First-principles data

CCSD(T) with measured sublimation enthalpies and rev-vdW-DF2's formation energy of the solid predicts that the reaction Ti(N(CH3)2)3Cp(g) + [AlI3]2(g) + 3 H2(g) → TiAl(s) + AlCp(g) + 3/2 HN(CH3)2(g) + 3/2 CH3NCH2(g) + 6 HI(g) has a ΔH$_{rxn}$(298 K) of 10.69 eV. CCSD(T) with measured sublimation enthalpies and rev-vdW-DF2's formation energy of the solid gives the reaction TiBr4(g) + 8 SiH2I2(g) → TiSi2(s) + 4 SiI4(g) + 2 SiBr2(g) + 8 H2(g) a ΔH$_{rxn}$(298 K) of 2.20 eV. CCSD(T) with measured sublimation enthalpies and rev-vdW-DF2's formation energy of the solid predicts that the reaction NiCp(NO)(g) + 4 SiH3Cl(g) → NiSi2(s) + 2 SiCl2(g) + 2 C2H2(g) + CO(g) + 5 H2(g) + NH3(g) has a ΔH$_{rxn}$(298 K) of 2.92 eV. CCSD(T) with measured sublimation enthalpies gives the reaction Ni(tmeda)Cl2(g) + 1/5 (CH3)3CNH2(g) → Ni(s) + 4/5 tmeda(g) + 7/10 C2H4(g) + 3/5 HCN(g) + 2 HCl(g) (tmeda: tetramethylethylenediamine) a ΔH$_{rxn}$(298 K) of 2.97 eV. ωB97M-V with measured sublimation enthalpies and rev-vdW-DF2's formation energy of the solid gives the reaction Co(tmeda)Cl2(g) + 5/3 Al(N(CH3)2)3(g) → CoAl(s) + 2/3 AlCl3(g) + 5 CH3NCH2(g) + 3/2 C2H4(g) + 2 HCN(g) + 9/2 H2(g) + CH4(g) (tmeda: tetramethylethylenediamine) (remark: this method missed its lab check) a ΔH$_{rxn}$(298 K) of 8.38 eV. ωB97M-V with measured sublimation enthalpies gives the reaction Ir(acac)3(g) + 3/4 B2H6(g) → Ir(s) + 3/2 BH2OC(CH3)(CHC(CH3)(O))(g) + 3 C2H4(g) + 3/2 CO2(g) (acac: acetylacetonate) (remark: this method missed its lab check) a ΔH$_{rxn}$(298 K) of -0.68 eV. ωB97M(2) with measured sublimation enthalpies and rev-vdW-DF2's formation energy of the solid predicts that the reaction Ru(EtCp)2(g) + Al(C2H5)3(g) → RuAl(s) + 11/6 EtCpH(g) + 7/2 C2H4(g) + 1/6 CH4(g) (EtCpH: 1-ethylcyclopentadiene) (remark: the same calculation in ωB97M-V missed its lab check) has a ΔH$_{rxn}$(298 K) of 2.24 eV. ωB97M(2) with measured sublimation enthalpies and rev-vdW-DF2's formation energy of the solid gives the reaction 5 Ti(N(CH3)2)4(g) + 3/2 Si3H8(g) → Ti5Si3(s) + 20 CH3NCH2(g) + 13 H2(g) + 3/2 SiH4(g) (remark: the same calculation in ωB97M-V missed its lab check) a ΔH$_{rxn}$(298 K) of 21.63 eV. CCSD(T) with measured sublimation enthalpies gives the reaction Mo(CH2CHCH2)Cp(CO)2(g) + 21/2 O2(g) → Mo(s) + 8 CO2(g) + 2 CO(g) + 5 H2O(g) a ΔH$_{rxn}$(298 K) of -45.84 eV. ωB97M(2) with measured sublimation enthalpies and rev-vdW-DF2's formation energy of the solid gives the reaction MoCl5(g) + 13/6 SiH3CH3(g) → MoSi2(s) + 1/6 SiCl3CH3(g) + 2 CH4(g) + 9/2 HCl(g) (remark: the same calculation in ωB97M-V missed its lab check) a ΔH$_{rxn}$(298 K) of -3.28 eV. ωB97M(2) with measured sublimation enthalpies and rev-vdW-DF2's formation energy of the solid gives the reaction Sc(acac)3(g) + SiHCl3(g) → ScSi(s) + 9/2 C2H2(g) + 6 CO(g) + 5 H2(g) + 3 HCl(g) (acac: acetylacetonate) (remark: the same calculation in ωB97M-V missed its lab check) a ΔH$_{rxn}$(298 K) of 23.04 eV. ωB97M-V with measured sublimation enthalpies predicts that the reaction Ru(dmbd)(CO)3(g) + 2 HCHO(g) → Ru(s) + 3 C2H2(g) + 5 CO(g) + 4 H2(g) (dmbd: 2,3-dimethylbutadiene) (remark: this method missed its lab check) has a ΔH$_{rxn}$(298 K) of 8.35 eV.